First-principles data

[PBEsol] OH-terminated α-cristobalite SiO2(101) with 4.9 single Si-OH groups per nm², band of the bend of OH bonded to Hf and Si (one mode per cell) at the reacting site after the step Ge-O-H* + Hf(NMe2)4 → Ge-O-Hf(NMe2)3* + HNMe2 (earlier: GeCl4 binds at O-H and loses Cl as HCl, then H2O replaces the grafted group's Cl with OH, releasing HCl (three times)), 1.6 nm² cell (remark: such values missed their lab check in r2SCAN+rVV10; the product may have lower forms): harmonic wavenumber = 951 cm-1